NaIrTe2 (R3m) / r²SCAN / ρ_calc: 7.550 g cm⁻³ / average nearest-neighbor distance: 2.827 Å / unit-cell edge length a: 4.054 Å / unit-cell parameter c: 21.80 Å / ⟨d_NN⟩ (Te site, 3-fold coordination): 2.689 Å
scheelite-type lead molybdate / r²SCAN (remark: doubtful: two programs disagree under PBEsol) / phonon thermal conductivity along the c-axis at 300 K: 1.158 W/m·K [measured: thermal conductivity = 1.5 W/(m K) (along c)]
Zr₃CuZn₂ (P4mm, tetragonal) / vdW-DF2 / electronic DOS in a window of about ±0.2 eV centered on the Fermi energy: 0.726 states/eV per atom
TiNb3 (Immm) / HSE / electronic DOS in a window of about ±0.2 eV centered on the Fermi energy: 1.117 states/eV per atom / mean magnitude of the group velocity on the Fermi surface: 4.233 10⁵ m/s
Mg₅Co (P4/mmm, tetragonal) / EAM (force field) (remark: doubtful: it relaxed to a cell whose proportions differ from the given one's by over 8%) / V/N: 21 Å3/atom
KSnFI₂ (P2₁/m, monoclinic), biaxial ε_∥ = -1.5%, (001) plane / r2SCAN+D3(BJ) / V/N: 31 Å3/atom
RaMgBiH (P3m1, trigonal) / GGA-PBEsol (remark: without LO-TO splitting) / highest Γ-point phonon frequency: 997 cm-1
ordered CsSbSe₀.₅Te₁.₅ (P1, triclinic) / MS0 / V/N: 48 Å3/atom
SnPtO₄ (I4₁md, tetragonal) / HSE / unit-cell edge length a: 6.547 Å / unit-cell parameter c: 6.356 Å / ρ_calc: 9.210 g cm⁻³ / average nearest-neighbor distance: 1.998 Å
Mg3VO4 (Cmmm) / r2SCAN+SOC (remark: not the ground state) / total magnetic moment per atom: 0.4 μ_B/atom
TiMoSi₄ (C2/m, monoclinic) / GGA-PBEsol / electron-phonon resistivity at 300 K: 14 μΩ·cm
YAgSe₂ (P2₁2₁2₁, orthorhombic) / GGA-PBEsol / minimum optical phonon frequency ω_min at the Γ point (imaginary modes negative): 32.06 cm-1
WMoVC₃ (P6̄, hexagonal) / GGA-PBEsol / compression modulus: 355 GPa
MoAu4 (R-3m) / BEEF-vdW / V/N: 18 Å3/atom
vanadium diboride (VB₂) (R3̄m, rhombohedral), uniaxially strained by +0.8% along [0001] / SevenNet-0 (machine-learned potential) / strain energy: 0.556 meV per atom / uniaxial stress (+ tensile, − compressive): 2.577 GPa
Pd₃Cu₅ (Cmmm, orthorhombic) / GGA-PBEsol / minimum optical phonon frequency ω_min at the Γ point (imaginary modes negative): 77.43 cm-1
Y3PdAl5 (P-62m) / PET-MAD-S 1.6 (machine-learned potential) / V/N: 21 Å3/atom
CsCl-type CoGa, biaxial ε_∥ = +3%, (111) plane / GW (G₀W₀@PBEsol) / electronic DOS in a window of about ±0.2 eV centered on the Fermi energy: 0.749 states/eV per atom / mean magnitude of the group velocity on the Fermi surface: 2.158 10⁵ m/s
Ge5C (P3m1) / PET-OMAD-S (machine-learned potential) / V/N: 19 Å3/atom
SrPdMg (P6̄m2, hexagonal) / r²SCAN / bulk resistivity × MFP, basal plane: 15.05 10⁻¹⁶ Ω m² / bulk resistivity × MFP, c direction: 23.21 10⁻¹⁶ Ω m²
SrLaPt₂P₂ (P3̄m1, trigonal) / vdW-DF-cx (remark: without LO-TO splitting) / highest Γ-point phonon frequency: 308 cm-1
Ru₂GaP (P4/mmm, tetragonal) / r²SCAN / bulk resistivity × MFP, basal plane: 10.90 10⁻¹⁶ Ω m² / bulk resistivity × MFP, c direction: 17.21 10⁻¹⁶ Ω m²
W₂Re (Cmmm, orthorhombic) / MACE-MPA-0 (machine-learned potential) / Voigt–Reuss–Hill shear modulus: 129.3 GPa / E_Hill: 345.7 GPa / polycrystalline Poisson's ratio ν (Hill average): 0.336 / longitudinal wave speed c_L in a polycrystal: 5.169 km s⁻¹ / transverse elastic wave velocity in the polycrystal: 2.566 km s⁻¹ / Θ_D (elastic): 343.1 K
Sr₂TiGeO₆ (Fm3̄m, cubic) / r²SCAN / V/N: 11 Å3/atom